Calculated properties

DD-PBE0 on HSE06 geometries predicts that As on Ga's site in wurtzite GaN in P63mc (charge +1, spin 1/2, about C3v symmetry, nucleus: N with 1 As at 1.91 Å and 3 Ga at 1.99 to 2.01 Å, 3.36 Å from the atom with the most spin, mean of 3 alike) (remark: this charge is never the stable one) has a ¹⁴N Fermi contact hyperfine constant of 48.2 MHz, a dipolar hyperfine coupling T of ¹⁴N (A∥ = A_iso + 2T) of 5.36 MHz, a ¹⁴N quadrupole coupling constant e²qQ/h of 1.85 MHz and a Voronoi spin population of the atom of 0.109 electrons.
DD-PBE0 on HSE06 geometries gives a V_N-O_N pair in AlN (charge +1, spin 1/2, about Cs symmetry, nucleus: N with 4 Al at 1.88 to 1.89 Å, 4.75 Å from the atom with the most spin, mean of 2 alike) a ¹⁴N Fermi contact hyperfine constant of 12.1 MHz, a dipolar hyperfine coupling T of ¹⁴N (A∥ = A_iso + 2T) of 1.49 MHz, a ¹⁴N quadrupole coupling constant e²qQ/h of 0.20 MHz and a Voronoi spin population of the atom of 0.033 electrons.
HSE06 predicts that a V_N-P_Si pair in beta-Si3N4 (charge -1, spin 1/2, on the N site with 3 Si at a mean 1.74 Å, about C1 symmetry, nucleus: N with 3 Si at 1.72 to 1.81 Å, 3.3 Å from the atom with the most spin) (remark: this charge is never the stable one) has a ¹⁴N Fermi contact hyperfine constant of 31.7 MHz, a dipolar hyperfine coupling T of ¹⁴N (A∥ = A_iso + 2T) of 1.56 MHz, a ¹⁴N quadrupole coupling constant e²qQ/h of -2.28 MHz, a quadrupole asymmetry parameter of 0.20, a Voronoi spin population of the atom of 0.047 electrons and a s-orbital spin population in the atom's PAW sphere of 0.010 electrons.
HSE06 predicts that Zn_Si in sinoite (Si2N2O) (charge -1, spin 1/2, about C1 symmetry, nucleus: N with 2 Si at 1.73 Å and 1 Zn at 2.03 Å, with the most spin) has a ¹⁴N Fermi contact hyperfine constant of 25.3 MHz, a dipolar hyperfine coupling T of ¹⁴N (A∥ = A_iso + 2T) of 37.0 MHz, a ¹⁴N quadrupole coupling constant e²qQ/h of 4.92 MHz, a quadrupole asymmetry parameter of 0.47, a Voronoi spin population of the atom of 0.788 electrons and a s-orbital spin population in the atom's PAW sphere of 0.019 electrons.